First-principles data

compound, system, method, remark, "C 1s core ionization energy (relative to the vacuum level of the surface with no adsorbate, calibrated using one experimental peak) [eV]"
amorphous SiO₂ with 4.1 OH groups/nm², "C atom (bonded to 3 H and In; C-In 2.16 Å) of intact adsorbed InMe3, surface coverage 0.69 nm⁻²", HSE06 ΔSCF on r2SCAN+rVV10 geometries, "its lab check passed, but had no case like this; one small patch, and a learned potential made the glass; the surface is metastable, as it has a lower form", 288.68